PtOTe in P3m1; rev-vdW-DF2; formation energy -0.34 eV/atom
Y2ScBiO6 in R3; SevenNet-0 (machine-learned potential); formation energy -2.96 eV/atom
orthorhombic titanium zirconium molybdenum silicide (Ti₂ZrMoSi₄) in Pmm2; DFT (PBE); formation energy -0.40 eV/atom
tetragonal CsBaClBr₂ in P4/mmm; DFT (PBEsol) (remark: doubtful: it includes the strain energy of another functional's geometry); formation energy -2.16 eV/atom
4H-silicon carbide in P6₃mc, starting from the P63mc structure; DFT (PBE); formation energy -0.24 eV/atom [experiment: formation enthalpy -0.345 eV/atom (4H)]
tetragonal cesium lead tribromide in I4/mcm; DFT (PBEsol); formation energy -1.42 eV/atom
rhombohedral lead beryllium sulfide (PbBeS₂) in R-3m; DFT (PBEsol); formation energy -0.45 eV/atom
orthorhombic ordered Sn₀.₅Si₀.₅C in Pmm2; DFT (PBEsol) (remark: doubtful: it includes the strain energy of another functional's geometry); formation energy 0.70 eV/atom
Pb2BiTaO6 in P4/mmm; DFT (PBE) (remark: doubtful: it includes the strain energy of another functional's geometry); formation energy -1.51 eV/atom
rhombohedral manganese bismuth telluride (MnBi₂Te₄) in R-3m; DFT-LDA; formation energy -0.07 eV/atom
trigonal MnFePtCo₉ intermetallic in P3m1; DFT (PBEsol); formation energy 0.05 eV/atom
monoclinic scandium tantalate in P2₁; MACE-MPA-0 (machine-learned potential); formation energy -3.32 eV/atom